Computed values

compound & symmetry & system & functional & remark & result \\
\hline
Se$_2$S & C2, monoclinic & +0.5% isotropic strain within the (010) plane & r2SCAN+rVV10 & doubtful: it relaxed to a cell whose proportions differ from the given one's by over 8% & mean atomic volume 26.1 Å³/atom \\
diindium pentatelluride & C2/m, monoclinic & - & rVV10 & - & electron effective mass 0.26 m_e \\
Sr$_5$BaSi$_2$O$_{10}$ & Fmm2, orthorhombic & - & HSE03 & doubtful: it includes the strain energy of another functional's geometry & formation energy referenced to the I4/mcm phases of Ba$_3$SiO$_5$ and Sr$_3$SiO$_5$ 19.45 meV/atom \\
Al$_2$Nb$_3$ & P4/mbm, tetragonal & - & r2SCAN & without LO-TO splitting & highest phonon wavenumber at q = 0 (without LO–TO splitting) 477 1/cm \\
TiYGe & P4/nmm, tetragonal & - & LDA & - & density of states N(E) averaged over approximately E$_F$ ± 0.4 eV 1.073 states/eV per atom \\
PbRuTeO6 & P312 & at 5 GPa & MACE-MPA-0 (machine-learned potential) & - & lowest optical phonon frequency at Γ (imaginary shown as negative) 83.68 1/cm \\
Pt$_6$MgSi & P4/mmm, tetragonal & - & LDA & - & density of states N(E) averaged over approximately E$_F$ ± 0.2 eV 0.599 states/eV per atom \\
Ta2WN3 & R32 & - & TPSS & - & density of states N(E) averaged over approximately E$_F$ ± 0.4 eV 0.355 states/eV per atom; formation energy referenced to the P$\bar{6}$m2 phases of WN and TaN -11.27 meV/atom \\
VIrMn & P63/mmc & - & PBEsol & - & B$_0$ 300 GPa \\
TiAgZnAl & F-43m & - & r2SCAN & - & electron-phonon mass enhancement parameter λ 0.461; electronic mean free path ℓ at 300 K 3.867 nm \\
Ga$_2$CuAuTe$_2$Se$_2$ & C2, monoclinic & - & HISS & - & mean atomic volume 25.5 Å³/atom \\
SnHfSSe$_3$ & Cm, monoclinic & - & PET-OMat-S+D3(BJ) (machine-learned potential) & - & lowest optical phonon frequency at Γ (imaginary shown as negative) 21.41 1/cm \\